DFT results

A neutral H interstitial in MgNiO2 (C2/m) (24-atom cell) was studied in r²SCAN+rVV10, where its net spin moment of the cell equals 11 μB and its largest spin moment on one atom equals 1.669 μB.
Within GGA-PBEsol, vanadium incorporated on the yttrium sublattice in half-Heusler YPtSb (dopant: V, 25%) is found to have a net spin moment of the cell of 1.969 μB and a largest spin moment on one atom of 1.921 μB.
Pb substituting for Ga in a sheet of AlGaTe2 (20% Pb) was studied in r²SCAN+rVV10, where its net spin moment of the cell equals 1 μB and its largest spin moment on one atom equals 0.154 μB.
Within revPBE, a neutral Ag vacancy in chalcopyrite AgGaS2 (I-42d) (32-atom cell) (remark: doubtful) is found to have a net spin moment of the cell of 0.415 μB and a largest spin moment on one atom of 0.033 μB.
Within GGA-PBE, a neutral Sn vacancy in SnSi7 (R3m) (32-atom cell) (remark: doubtful: the moment doesn't fit the electron count, so bands are partly filled on this k-mesh) is found to have a net spin moment of the cell of 0.964 μB and a largest spin moment on one atom of 0.078 μB.
Within revPBE, sulfur incorporated on the fluorine sublattice in pyrite-type MgF₂ (1-in-16 replacement) is found to have a net spin moment of the cell of 1 μB and a largest spin moment on one atom of 0.705 μB.
Within GGA-PBEsol, titanium incorporated on the lutetium sublattice in LuH₃O₃ (P6₃) (1-in-4 replacement) is found to have a net spin moment of the cell of 0.999 μB and a largest spin moment on one atom of 0.873 μB.
Within GGA-PBE, nitrogen incorporated on the oxygen sublattice in columbite TiO₂ (1-in-16 replacement) is found to have a net spin moment of the cell of 0.998 μB and a largest spin moment on one atom of 0.503 μB.
Within PW91, a neutral interstitial hydrogen atom in K₄PtGeF₁₂ (P-3m1) (36-atom simulation cell) is found to have a net spin moment of the cell of 0.995 μB and a largest spin moment on one atom of 0.649 μB.
Iodine incorporated on the selenium sublattice in ordered MnS₀.₅Se₀.₅ (R-3m) (1-in-7 replacement) was studied in optB88-vdW+U (remark: doubtful), where its net spin moment of the cell equals 0.014 μB and its largest spin moment on one atom equals 4.457 μB.
Within r²SCAN, silver incorporated on the cadmium sublattice in wurtzite CdS (1-in-18 replacement) (remark: doubtful: the moment doesn't fit the electron count, so bands are partly filled on this k-mesh) is found to have a net spin moment of the cell of 0.778 μB and a largest spin moment on one atom of 0.133 μB.
Within r²SCAN+rVV10, a neutral antimony antisite on the nickel site (site 1 of 2) in SbNiO₃ (R3) (40-atom simulation cell) is found to have a net spin moment of the cell of 1 μB and a largest spin moment on one atom of 1.578 μB.